tetragonal Ag1 Cu1 Hg1 S4 Sn1 (I-4, no. 82); HSE06; volume: 23.1 Å³/atom
L12 PtPd3 (Pm-3m), -1% biaxial strain in the (001) plane; PBEsol; volume: 14.5 Å³/atom